Computed values

BeCd3S4 in I-42m, Br substituting for S, 25% Br by PBEsol -> theoretical energy of the lowest unoccupied state relative to the highest occupied state 0.000 eV
NbTaMo7 in Fmm2 by HSE06 -> formation energy from the elements -0.09 eV per atom
Y5NiSe4 in I4/m, (001) surface, 11.4 Å film by HSE06 (remark: doubtful: it includes the strain energy of another functional's geometry) -> E_surf 0.64 J/m²
Sc₇Ge₂Te₂ in Imm2, no. 44 by PET-OMat-S (machine-learned potential) -> atomic volume 22.6 Å³ per atom
Mg3HgS4 in Cmmm, P substituting for S (next to 2 Hg and 4 Mg), 1 in 16 by r²SCAN (remark: doubtful: the moment doesn't fit the electron count, so bands are partly filled on this k-mesh) -> cell spin magnetic moment 0.556 μB, largest on-site spin moment 0.120 μB
In₇P₂As₄Sb in R3m, no. 160, neutral In monovacancy (site 1 of 7), 42-atom supercell by LDA (remark: doubtful: the moment doesn't fit the electron count, so bands are partly filled on this k-mesh) -> cell spin magnetic moment 1.383 μB, largest on-site spin moment 0.414 μB
EuSnF₇ in P2₁, no. 4 by PBEsol -> magnetic moment per atom 0.67 μB/atom
TaPt₂S₂Se₄ in Cm, no. 8 by HSE06+D3(BJ) -> DOS near E_F (about ±0.2 eV) 0.356 states/eV per atom
Sr₃Ni₄Ge₄ in I4̄3m, no. 217, neutral antisite Ge on the Ni sublattice, 33-atom supercell by r²SCAN -> DOS near E_F (about ±0.4 eV) 0.541 states/eV per atom
La2CuNiRu2Ge4 in C222 by r²SCAN -> atomic volume 18.3 Å³ per atom
HfPt₂S₃Se₃ in P3m1, no. 156, neutral antisite S on the Pt sublattice (next to 6 S), 36-atom supercell by HSE06+D3(BJ) -> theoretical largest energy gap near the Fermi level 0.586 eV, theoretical energy of the lowest unoccupied state relative to the highest occupied state 0.586 eV
Hf₃Zr₂CN₄ in I4/mmm, no. 139 by PET-OMAD-S (machine-learned potential) -> minimum optical phonon frequency ω_min at the Γ point (imaginary modes negative) 84.34 cm-1
MnGe₄Se₅, (100)-oriented film, thickness t ≈ 9 Å by PBEsol -> largest on-site spin moment 4.099 μB
BaGa₂Ge₂ (1 0 0) in Cmcm, no. 63, 8.8 Å slab by HSE06 (remark: doubtful: it includes the strain energy of another functional's geometry) -> E_surf 0.68 J/m²
V₄W₃Cr in P4/mmm, no. 123 by r²SCAN -> theoretical band gap 0.00 eV
BaSr2Hf3O9 in P4/mmm by B3LYP -> theoretical largest energy gap near the Fermi level 5.539 eV, theoretical energy of the lowest unoccupied state relative to the highest occupied state 5.539 eV
LaYInGa, (110) film, about 8 Å thick by PBEsol -> length of lattice vector a 5.261 Å, unit-cell parameter b 7.440 Å, average nearest-neighbor distance 3.126 Å, distance between the outermost atomic planes 5.779 Å
Cd4ZnSeTe4 in Cm, Al substituting for Cd (site 3 of 4), 12.5% Al by r²SCAN -> length of lattice vector a 14.85 Å, unit-cell parameter b 4.530 Å, lattice parameter c 11.05 Å, average bond length at the dopant site (4 nearest neighbors) 2.674 Å, atomic volume change ΔΩ/Ω_0 0.087 %
MnAu₂Sn₆ in Immm, no. 71 by optB86b-vdW -> DOS near E_F (about ±0.2 eV) 0.556 states/eV per atom, spin polarization around the Fermi energy -16.05 %, largest on-site spin moment 2.716 μB
Nb4GeSe8 in C2/m, sheet, 2 layers by r2SCAN+rVV10 -> average nearest-neighbor distance 2.602 Å, distance between the outermost atomic planes 23.78 Å, average spacing between adjacent layers 13.35 Å
MgAgSn in I4/mmm, no. 139, neutral Sn monovacancy, 30-atom cell, chemical potentials of the pure elements by HSE06 (remark: doubtful: it includes the strain energy of another functional's geometry) -> E_f 0.57 eV
MgHf₂In₃ in P4/mmm, no. 123, In-site Hg (next to 4 Hf, 4 In and 4 Mg), with 16.7% mercury by MS1 -> DOS near E_F (about ±0.4 eV) 0.506 states/eV per atom
InGa₄AlAs₃N₃ in P1, no. 1 by r²SCAN -> mixing energy relative to InGa₄AlN₆ and InGa₄AlAs₆ in the P3 structure 208.0 meV per atom
ordered Ga₀.₅Al₀.₅As₀.₅Sb₀.₅ (1 0 0) in Pmm2, no. 25, 6.3 Å slab by r²SCAN (remark: doubtful: the gap is so narrow that the bands may be crossed or inverted) -> theoretical band gap 0.12 eV